First-principles data

Crystal & Space group & Case & Functional & Remark & Result \\
\hline
rhombohedral cadmium tin fluoride (CdSnF$_6$) & R$\bar{3}$, No. 148 & - & HSE06@PBE & - & calculated bandgap 5.9 eV \\
SnPb4Ge5 & I-4 & - & GGA-PBEsol & - & calculated bandgap 0.0 eV \\
hexagonal PdSb (palladium monoantimonide) & P6$_3$/mmc, No. 194 & started as wurtzite & GGA-PBE & doubtful & mean magnitude of the group velocity on the Fermi surface 6.411 10⁵ m/s \\
orthorhombic SbGa$_2$P$_2$As & Imm2, No. 44 & - & GGA-PBEsol & - & DOS within ~0.2 eV of E$_F$ 0.445 states/eV per atom \\
ordered W$_{0.5}$Mo$_{0.5}$O$_3$ & - & two-dimensional crystal, +2.4% biaxial strain in its plane & PET-OMat-S (machine-learned potential) & - & strain energy 14.47 meV atom⁻¹; average in-plane stress (tensile positive) 4.963 N/m \\
A15 V$_3$Sn & - & - & LDA & - & DOS within ~0.2 eV of E$_F$ 1.543 states/eV per atom \\
cubic ordered InAs$_{0.75}$P$_{0.25}$ & P$\bar{4}$3m, No. 215 & - & GGA-PBEsol & - & volume per atom 27 Å3/atom \\
hexagonal intermetallic PdNi & P$\bar{6}$m2, No. 187 & spins ferromagnetic & TPSS & - & DOS within ~0.4 eV of E$_F$ 1.609 states/eV per atom; spin polarisation of the electronic states near the Fermi level -72.67 %; largest local spin magnetic moment μ$_{spin}$ 0.865 μ_B \\